First-principles data

compound	space group	case	functional	remark	result
PbLiCsSe2(010) surface	C2/m	9.0 Å film	HSE03+SOC	doubtful: it includes the strain energy of another functional's geometry	surface energy 0.18 J/m2
Mo2W5Nb	C2/m	neutral Nb_{W} center (next to 2 Nb and 6 W), 24-atom cell	r2SCAN	-	density of states within about 0.4 eV of the Fermi level 0.427 states/eV per atom
Pd2NiCo3Fe2	P-1	-	HISS	doubtful: it includes the strain energy of another functional's geometry	energy of mixing from Fe2Co3Ni3 and Fe2Co3Pd3 in the C2/m structure -11.28 meV/atom
Al2Au	-	(311)-cut slab, about 13 Å thick, with Ga for the outermost Al	HSE06	-	computed band gap 0.00 eV
InPtCoHf	R3m	neutral V_{In} center, 32-atom cell, from the pure elements	PET-OMat-S (machine-learned potential)	-	formation energy 2.11 eV
PdTiSi	P-62m	-	r2SCAN	-	volume 14.8 Å³/atom
Pt2Sn3S10	C2/m	-	LDA	doubtful	hole mass (harmonic mean over directions) 1.266 m_e
CoPdZn6	P4/mmm	neutral Pd vacancy, 32-atom cell, from the pure elements	r2SCAN+rVV10	-	formation energy 1.73 eV